DFT results

Q: What does HSE06+SOC give for electrons in PdSiSe3 (C2/m)?
A: The Seebeck coefficient at 900 K (doping 1e+18 per cm³) is -641 μV/K, the Seebeck coefficient at 900 K (doping 1e+19 per cm³) is -443 μV/K, the Seebeck coefficient at 900 K (doping 1e+20 per cm³) is -254 μV/K and the Seebeck coefficient at 900 K (doping 1e+21 per cm³) is -110 μV/K.

Q: What does HSE06+SOC give for conduction electrons in AgAlTeS (Cc, monoclinic)?
A: The highest power factor over relaxation time (300 K) is 1.7 ×10¹⁰ W/(m K² s), the highest power factor over relaxation time (600 K) is 5.9 ×10¹⁰ W/(m K² s) and the highest power factor over relaxation time (900 K) is 16 ×10¹⁰ W/(m K² s).

Q: What does r²SCAN give for Zr6O (P-31m, trigonal) (remark: without LO-TO splitting)?
A: The top optical phonon is 400 cm-1.

Q: What does r²SCAN give for Ge4Se3S (Pmn21, orthorhombic) (remark: signs depend on the cell's orientation)?
A: The second-harmonic coefficient (d33) is -709 pm/V, the second-harmonic coefficient (d31) is 306 pm/V and the second-harmonic coefficient (d32) is 34.6 pm/V.

Q: What does r2SCAN+rVV10 give for K2ThSeS2 (C2/m, monoclinic) (T = 300 K)?
A: The lattice thermal conductivity is 1.6 W/(m K), the isotopically pure lattice thermal conductivity is 1.6 W/(m K), the lattice thermal conductivity in 100 nm grains is 1.3 W/(m K), the lattice thermal diffusivity is 1.2 mm²/s, the isochoric heat capacity is 1.32 MJ/(m³ K) and the heat capacity weighted anharmonic linewidth percent of frequency is 2.5.

Task: estimate the r2SCAN+U result for K2MnU3O11 (R-3c, rhombohedral) (T = 300 K).
Answer: cubic forces at classical thermal displacements percent of harmonic 14, four phonon percent of heat carrying phonons scattering 7 and tunnelling percent of conductivity 19

Q: What does r²SCAN give for MgIn4SnS8 (R3m, rhombohedral) (remark: without LO-TO splitting)?
A: The top optical phonon is 334 cm-1.

Q: What does HSE06+SOC give for electrons in Sr2BiVO6 (Cmc21)?
A: The Seebeck coefficient at 600 K (doping 1e+18 per cm³) is -658 μV/K, the Seebeck coefficient at 600 K (doping 1e+19 per cm³) is -460 μV/K, the Seebeck coefficient at 600 K (doping 1e+20 per cm³) is -262 μV/K and the Seebeck coefficient at 600 K (doping 1e+21 per cm³) is -63 μV/K.